[a collision-limit estimate on ωB97M(2)//PBE0-D3(BJ)] gas-phase reaction [MgI2]2 → 2 MgI2 (remark: not checked against measurements): log10(k∞,max/s⁻¹) at 200 °C = 1.7, log10(k∞,max/s⁻¹) at 300 °C = 4.4, log10(k∞,max/s⁻¹) at 400 °C = 6.3
[a collision-limit estimate on ωB97M(2)//PBE0-D3(BJ)] gas-phase reaction TaCl5(NCMe) → TaCl5 + MeCN, NCMe: acetonitrile (remark: not checked against measurements): log10(k∞,max/s⁻¹) at 200 °C = 8.8, log10(k∞,max/s⁻¹) at 300 °C = 10.4, log10(k∞,max/s⁻¹) at 400 °C = 11.5
[a collision-limit estimate on PBE0-D3(BJ)] gas-phase reaction Sn(tBu)(NMe2)3 → Sn(tBu)(NMe2)2 + NMe2 (remark: not checked against measurements): log10(k∞,max/s⁻¹) at 200 °C = -4.2, log10(k∞,max/s⁻¹) at 300 °C = 0.1, log10(k∞,max/s⁻¹) at 400 °C = 3.1
[a collision-limit estimate on PBE0-D3(BJ)] gas-phase reaction TaHCl4 → TaCl4 + H (remark: not checked against measurements): log10(k∞,max/s⁻¹) at 200 °C = -9.5, log10(k∞,max/s⁻¹) at 300 °C = -5.0, log10(k∞,max/s⁻¹) at 400 °C = -1.8
[a collision-limit estimate on r2SCAN-D4//PBE0-D3(BJ)] gas-phase reaction InCl3(PMe3) → InCl3 + PMe3 (remark: not checked against measurements): log10(k∞,max/s⁻¹) at 200 °C = 1.6, log10(k∞,max/s⁻¹) at 300 °C = 4.4, log10(k∞,max/s⁻¹) at 400 °C = 6.4
[a collision-limit estimate on ωB97M-V//PBE0-D3(BJ)] gas-phase reaction Zr(OH)3 → Zr(OH)2 + OH (remark: not checked against measurements; spin-contaminated; a ground state's spin is unsure): log10(k∞,max/s⁻¹) at 200 °C = -44.4, log10(k∞,max/s⁻¹) at 300 °C = -33.8, log10(k∞,max/s⁻¹) at 400 °C = -26.4
[a collision-limit estimate on PBE0-D3(BJ)] gas-phase reaction GePhCl3 → GeCl3 + Ph (remark: not checked against measurements): log10(k∞,max/s⁻¹) at 200 °C = -19.4, log10(k∞,max/s⁻¹) at 300 °C = -12.6, log10(k∞,max/s⁻¹) at 400 °C = -7.8
[a collision-limit estimate on ωB97M(2)//PBE0-D3(BJ)] the gas-phase reaction Ge(OtBu)2 → Ge(OtBu) + OtBu (remark: not checked against measurements): log10(k∞,max/s⁻¹) at 200 °C = -23.5, log10(k∞,max/s⁻¹) at 300 °C = -15.9, log10(k∞,max/s⁻¹) at 400 °C = -10.5
[a collision-limit estimate on PBE0-D3(BJ)] gas-phase reaction SiPh(NMe2)3 → Si(NMe2)3 + Ph (remark: not checked against measurements): log10(k∞,max/s⁻¹) at 200 °C = -25.0, log10(k∞,max/s⁻¹) at 300 °C = -17.0, log10(k∞,max/s⁻¹) at 400 °C = -11.5
[a collision-limit estimate on ωB97M(2)//PBE0-D3(BJ)] gas-phase reaction Ag(acac) → Ag + acac, acac: acetylacetonato (remark: not checked against measurements): log10(k∞,max/s⁻¹) at 200 °C = -9.4, log10(k∞,max/s⁻¹) at 300 °C = -4.8, log10(k∞,max/s⁻¹) at 400 °C = -1.5
[a collision-limit estimate on CCSD(T)//PBE0-D3(BJ)] the gas-phase reaction LaCl2(NH2) → LaCl2 + NH2 (remark: not checked against measurements): log10(k∞,max/s⁻¹) at 200 °C = -27.7, log10(k∞,max/s⁻¹) at 300 °C = -19.8, log10(k∞,max/s⁻¹) at 400 °C = -14.3
[a collision-limit estimate on ωB97M(2)//PBE0-D3(BJ)] gas-phase reaction TiCl3(Me-amd) → TiCl2(Me-amd) + Cl, Me-amd: N,N'-dimethylacetamidinato (remark: not checked against measurements): log10(k∞,max/s⁻¹) at 200 °C = -20.0, log10(k∞,max/s⁻¹) at 300 °C = -13.6, log10(k∞,max/s⁻¹) at 400 °C = -9.1
[a collision-limit estimate on CCSD(T)//PBE0-D3(BJ)] gas-phase reaction ZnH(hmds) → ZnH + hmds, hmds: bis(trimethylsilyl)amido (remark: not checked against measurements): log10(k∞,max/s⁻¹) at 200 °C = -27.8, log10(k∞,max/s⁻¹) at 300 °C = -19.6, log10(k∞,max/s⁻¹) at 400 °C = -13.9
[a collision-limit estimate on ωB97M(2)//PBE0-D3(BJ)] gas-phase reaction GeMe4 → GeMe3 + Me (remark: not checked against measurements): log10(k∞,max/s⁻¹) at 200 °C = -18.9, log10(k∞,max/s⁻¹) at 300 °C = -12.3, log10(k∞,max/s⁻¹) at 400 °C = -7.7
[a collision-limit estimate on PBE0-D3(BJ)] gas-phase reaction MoF5Cl → MoF5 + Cl (remark: not checked against measurements): log10(k∞,max/s⁻¹) at 200 °C = -4.4, log10(k∞,max/s⁻¹) at 300 °C = -0.6, log10(k∞,max/s⁻¹) at 400 °C = 2.1
[a collision-limit estimate on ωB97M(2)//PBE0-D3(BJ)] gas-phase reaction Ta(OH)3 → Ta(OH)2 + OH (remark: not checked against measurements; a ground state's spin is unsure): log10(k∞,max/s⁻¹) at 200 °C = -40.4, log10(k∞,max/s⁻¹) at 300 °C = -30.5, log10(k∞,max/s⁻¹) at 400 °C = -23.5
[a collision-limit estimate on CCSD(T)//PBE0-D3(BJ)] gas-phase reaction VCl3(OtBu) → VCl3 + OtBu (remark: not checked against measurements; the program warned about an electronic state): log10(k∞,max/s⁻¹) at 200 °C = -21.5, log10(k∞,max/s⁻¹) at 300 °C = -14.4, log10(k∞,max/s⁻¹) at 400 °C = -9.4
[a collision-limit estimate on r2SCAN-D4//PBE0-D3(BJ)] gas-phase reaction AlEt2 → AlEt + Et (remark: not checked against measurements): log10(k∞,max/s⁻¹) at 200 °C = -0.1, log10(k∞,max/s⁻¹) at 300 °C = 3.3, log10(k∞,max/s⁻¹) at 400 °C = 5.7
[a collision-limit estimate on r2SCAN-D4//PBE0-D3(BJ)] gas-phase reaction PMe2(NMe2) → PMe2 + NMe2 (remark: not checked against measurements): log10(k∞,max/s⁻¹) at 200 °C = -8.9, log10(k∞,max/s⁻¹) at 300 °C = -4.0, log10(k∞,max/s⁻¹) at 400 °C = -0.5
[a collision-limit estimate on ωB97M(2)//PBE0-D3(BJ)] the gas-phase reaction PMe2(iPr) → PMe2 + iPr (remark: not checked against measurements): log10(k∞,max/s⁻¹) at 200 °C = -12.4, log10(k∞,max/s⁻¹) at 300 °C = -6.7, log10(k∞,max/s⁻¹) at 400 °C = -2.8
[a collision-limit estimate on PBE0-D3(BJ)] gas-phase reaction W(NEt2)6 → W(NEt2)5 + NEt2 (remark: not checked against measurements): log10(k∞,max/s⁻¹) at 200 °C = 5.3, log10(k∞,max/s⁻¹) at 300 °C = 8.3, log10(k∞,max/s⁻¹) at 400 °C = 10.4
[a collision-limit estimate on r2SCAN-D4//PBE0-D3(BJ)] gas-phase reaction SnH3Me → SnH2Me + H (remark: not checked against measurements): log10(k∞,max/s⁻¹) at 200 °C = -16.8, log10(k∞,max/s⁻¹) at 300 °C = -10.8, log10(k∞,max/s⁻¹) at 400 °C = -6.7
[a collision-limit estimate on CCSD(T)//PBE0-D3(BJ)] gas-phase reaction YCp2Cl → YCp2 + Cl (remark: not checked against measurements; the program warned about an electronic state): log10(k∞,max/s⁻¹) at 200 °C = -42.3, log10(k∞,max/s⁻¹) at 300 °C = -32.1, log10(k∞,max/s⁻¹) at 400 °C = -24.8
[a collision-limit estimate on ωB97M(2)//PBE0-D3(BJ)] gas-phase reaction BMe2F → BMe2 + F (remark: not checked against measurements): log10(k∞,max/s⁻¹) at 200 °C = -60.5, log10(k∞,max/s⁻¹) at 300 °C = -46.8, log10(k∞,max/s⁻¹) at 400 °C = -37.2
[a collision-limit estimate on ωB97M-V//PBE0-D3(BJ)] gas-phase reaction MoCl(OiPr)4 → Mo(OiPr)4 + Cl (remark: not checked against measurements; a ground state's spin is unsure): log10(k∞,max/s⁻¹) at 200 °C = -18.2, log10(k∞,max/s⁻¹) at 300 °C = -12.0, log10(k∞,max/s⁻¹) at 400 °C = -7.7
[a collision-limit estimate on ωB97M(2)//PBE0-D3(BJ)] gas-phase reaction LaCl3(thf) → LaCl3 + THF, thf: tetrahydrofuran (remark: not checked against measurements): log10(k∞,max/s⁻¹) at 200 °C = 3.7, log10(k∞,max/s⁻¹) at 300 °C = 6.3, log10(k∞,max/s⁻¹) at 400 °C = 8.1
[a collision-limit estimate on CCSD(T)//PBE0-D3(BJ)] gas-phase reaction Bi(SiH3)3 → Bi(SiH3)2 + SiH3 (remark: not checked against measurements): log10(k∞,max/s⁻¹) at 200 °C = -6.1, log10(k∞,max/s⁻¹) at 300 °C = -1.9, log10(k∞,max/s⁻¹) at 400 °C = 1.1
[a collision-limit estimate on r2SCAN-D4//PBE0-D3(BJ)] gas-phase reaction Al(triaz)3 → Al(triaz)2 + triaz, triaz: 1,3-diisopropyltriazenido (remark: not checked against measurements): log10(k∞,max/s⁻¹) at 200 °C = -22.2, log10(k∞,max/s⁻¹) at 300 °C = -14.2, log10(k∞,max/s⁻¹) at 400 °C = -8.7
[a collision-limit estimate on ωB97M(2)//PBE0-D3(BJ)] the gas-phase reaction BCl(NMe2)2 → B(NMe2)2 + Cl (remark: not checked against measurements): log10(k∞,max/s⁻¹) at 200 °C = -38.9, log10(k∞,max/s⁻¹) at 300 °C = -29.1, log10(k∞,max/s⁻¹) at 400 °C = -22.2
[a collision-limit estimate on PBE0-D3(BJ)] the gas-phase reaction Mo(C2H4)(CO)5 → Mo(CO)5 + C2H4 (remark: not checked against measurements): log10(k∞,max/s⁻¹) at 200 °C = 5.2, log10(k∞,max/s⁻¹) at 300 °C = 7.4, log10(k∞,max/s⁻¹) at 400 °C = 9.0
[a collision-limit estimate on ωB97M(2)//PBE0-D3(BJ)] gas-phase reaction AlH2(OMe) → AlH2 + OMe (remark: not checked against measurements): log10(k∞,max/s⁻¹) at 200 °C = -35.6, log10(k∞,max/s⁻¹) at 300 °C = -26.2, log10(k∞,max/s⁻¹) at 400 °C = -19.7
[a collision-limit estimate on ωB97M-V//PBE0-D3(BJ)] the gas-phase reaction Ba(OMe)2 → Ba(OMe) + OMe (remark: not checked against measurements): log10(k∞,max/s⁻¹) at 200 °C = -26.7, log10(k∞,max/s⁻¹) at 300 °C = -19.2, log10(k∞,max/s⁻¹) at 400 °C = -13.9